DFT results

When CuLaSe$_{2}$ [P2$_{1}$/c] is calculated with HSE06, the calculated bandgap energy is 1.74 eV.

We ran RPBE on the (110) surface of U2Co6Al19 [C2/m] and found that its RPBE adsorption energy of OH is -1.91 eV, its RPBE ΔE$_{ads}$(*Cl) is -2.38 eV and its RPBE adsorption energy of Cl relative to that of OH is -0.47 eV.

When NpPt [Cmcm] is calculated with r2SCAN, the site magnetic moment (max.) is 3.62 μ_B, the magnetisation μ$_{0M}$ is 0.00 T, the absolute spin polarisation at the Fermi level is 0.0 % and the energy advantage of parallel spin alignment over the best alternative arrangement is -14 meV per magnetic atom.

When Ni31Si12 [P321] is calculated with r2SCAN, the net spin moment is 0.00 μ_B/atom.